First-principles data

1. Pb15CrS48 (space group Cm, No. 8): r2SCAN+rVV10 D_calc 4.74 g/cc, E_compound − E_competing phases 101 meV atom⁻¹, cohesive energy of the solid 3.35 eV atom⁻¹
2. Pt6ZnSb (space group Fm-3m, No. 225): r²SCAN magnetization M 0.00 μB/atom
3. RbUCl6 (space group R-3, No. 148): r2SCAN+rVV10 mean atomic volume 29.1 Å3/atom
4. As2Se2S (space group Pnma, No. 62): r2SCAN+rVV10 mean atomic volume 23.5 Å3/atom
5. β-TeO2 (space group Pbca): the RPA on parting layers (on PBEsol's orbitals, with r2SCAN+D4's spacing and relaxation) exfoliation energy in the random phase approximation 21.8 meV/Å²
6. AlSiCN (space group P3m1, No. 156), selenium at an interstitial site (Se_{i}): the study of a defect (r2SCAN, against HSE06's band edges) E_f(defect) at E_F = (E_V + E_C)/2 for the most favorable chemical potentials 8.98 eV, formation energy of the interstitial with the Fermi level at midgap, referenced to the pure element 8.28 eV
7. YSb3Se6 (space group R3m, No. 160): r²SCAN ΔH_f -0.72 eV atom⁻¹
8. Zr2N (space group P42/mnm), (111) surface: r2SCAN+rVV10 work function Φ 3.95 eV
9. La3Cu2In3 (space group C2/m, No. 12): r2SCAN+rVV10 mean atomic volume 25.4 Å3/atom
10. La2ZnO4 (space group P42/ncm): r²SCAN shear modulus 52 GPa, E-modulus 138 GPa
11. CdZn2Te3 (space group Imm2, No. 44): r²SCAN calculated energy gap 1.48 eV
12. ScIn2Se4 (space group R-3m), (0001) surface: r2SCAN+rVV10 surface energy γ 0.15 J/m²